According to r2SCAN, TiLiNO in Pmmn, no. 59 (remark: doubtful) has a hole eff. mass (directional harmonic avg.) of 0.371 m₀.

At the PBEsol level, CdFr2Te2 in Ibam, no. 72 (remark: doubtful) shows a hole eff. mass (directional harmonic avg.) of 1.013 m₀.

According to vdW-DF, HgZn2Mg3S6 in P3m1, no. 156 has a hole eff. mass (directional harmonic avg.) of 0.544 m₀.

At the PBEsol level, IrTaSi in F-43m, no. 216 shows a hole eff. mass (directional harmonic avg.) of 0.685 m₀, a shear modulus (VRH average) of 90.11 GPa, a modulus of elasticity (Hill average) of 239.1 GPa, an elastic stiffness constant C11 of 317.9 GPa and an elastic stiffness constant C12 of 186.0 GPa.

According to r2SCAN, Cs2SbOCl5 in I4mm, no. 107 (remark: doubtful) has a hole eff. mass (directional harmonic avg.) of 8.177 m₀.

At the r2SCAN level, Mg3HgSe4 in P-43m shows a hole eff. mass (directional harmonic avg.) of 0.427 m₀.

According to r2SCAN, PtRaBr6 in R-3m, no. 166 has a hole eff. mass (directional harmonic avg.) of 1.320 m₀.

According to PBEsol, Tl2BaS4 in Cccm, no. 66 has a hole eff. mass (directional harmonic avg.) of 0.674 m₀, a shear modulus (VRH average) of 14.87 GPa, a modulus of elasticity (Hill average) of 38.55 GPa, a Poisson's ratio (Voigt–Reuss–Hill average) of 0.296 and a longitudinal sound velocity vl (polycrystalline) of 3.003 km s⁻¹.

According to MVS, Al2InLi3Te6 in I-4, no. 82 has a hole eff. mass (directional harmonic avg.) of 0.555 m₀.

At the r2SCAN level, ScAlWO6 in P-31c shows a hole eff. mass (directional harmonic avg.) of 0.948 m₀.

At the LDA level, SnZnRb2Te4 in I-42m, no. 121 shows a hole eff. mass (directional harmonic avg.) of 0.627 m₀, a shear modulus (VRH average) of 12.88 GPa, a modulus of elasticity (Hill average) of 32.55 GPa, an elastic stiffness constant C11 of 38.38 GPa and an elastic stiffness constant C12 of 15.22 GPa.

At the PBEsol level, CsCa2NaCl6 in R3, no. 146 (remark: doubtful) shows a hole eff. mass (directional harmonic avg.) of 2.324 m₀.